DFT results

1. (100) tetragonal Cu5Al2Si surface (I4/mmm), 5.6 Å film: DFT (r2SCAN) work function Φ 4.6 eV
2. VTaCSe2, two-dimensional crystal: DFT (r2SCAN) (remark: doubtful) work function Φ 4.9 eV
3. Nb2WMo, (110) film, about 9 Å thick, with Cu for the outermost Mo: DFT (r2SCAN) work function Φ 4.3 eV
4. (010) monoclinic Y6C2NTe3 surface (C2/m), 11.3 Å film: DFT-PBEsol work function Φ 3.3 eV
5. (11-20) hexagonal ScAuSi surface (P-6m2), 4.2 Å film: hybrid DFT (HSE06) work function Φ 4.3 eV
6. (001) tetragonal ZrCo4Ge6 surface (I-42m), 12.8 Å film: hybrid DFT (HSE06) work function Φ 5.1 eV
7. HfZr2Rh3, slab cut parallel to the (001) plane, about 15 Å thick (on the ordered crystal's own axes), with Ir for the outermost Rh: rev-vdW-DF2 work function Φ 4.1 eV
8. (110) tetragonal Ti4CoPd surface (P4/mmm), 8.5 Å film: hybrid DFT (HSE06) (remark: doubtful) work function Φ 3.8 eV
9. (100) tetragonal CoTi2Si2 surface (P4/mbm), 11.8 Å film: HSEsol work function Φ 4.1 eV
10. (11-20) monoclinic HgP2 surface (Cm), 10.0 Å film: DFT-PBEsol work function Φ 4.6 eV
11. Zr2Sn, (100) film, about 8 Å thick, with Al for the outermost Sn: DFT-PBEsol work function Φ 3.6 eV
12. Pd5Cu2Sb (I4/mmm), (100) surface, 6.1 Å film: hybrid DFT (HSE06) work function Φ 4.7 eV
13. VPd2Cu, slab cut parallel to the (110) plane, about 8 Å thick, with Ni for the outermost Cu: DFT (r2SCAN) (remark: doubtful) work function Φ 4.5 eV
14. hexagonal Ni2PTe2 (P63/mmc), two-dimensional crystal, 2 layers: r²SCAN+rVV10 work function Φ 4.5 eV
15. CaLa2Te3, (10-10) film, about 12 Å thick ({211} on the underlying cubic axes): HISS (remark: doubtful: this k-mesh is coarse for a metal) work function Φ 3.3 eV
16. ScAlGe, slab cut parallel to the (100) plane, about 8 Å thick (on the ordered crystal's own axes), with Ga for the outermost Al: SCAN+rVV10 work function Φ 3.3 eV
17. (100) tetragonal ZrTiCu surface (P4/nmm), 4.6 Å film: DFT-PBEsol work function Φ 3.7 eV
18. (100) orthorhombic LaGe surface (Cmcm), 9.1 Å film: DFT (r2SCAN) work function Φ 3.1 eV
19. Zr2PdAl, (110) film, about 11 Å thick, with Si for the outermost Al: DFT (r2SCAN) work function Φ 3.6 eV
20. LaCoPdP2, slab cut parallel to the (110) plane, about 8 Å thick ({100} on the underlying tetragonal axes), with Ru for the outermost Co: DFT (LDA) work function Φ 4.2 eV
21. (10-10) hexagonal CsSnBi surface (P63mc), 15.8 Å film: DFT (r2SCAN) work function Φ 2.9 eV
22. (100) monoclinic Co8Pt3 surface (C2/m), 7.8 Å film: DFT (r2SCAN) work function Φ 4.6 eV
23. (010) orthorhombic RuCo2Ni2Al5 surface (Amm2), 4.0 Å film: vdW-DF2 work function Φ 4.8 eV
24. (001) tetragonal NbVB surface (I4/mmm), 6.5 Å film: rVV10+SOC work function Φ 3.9 eV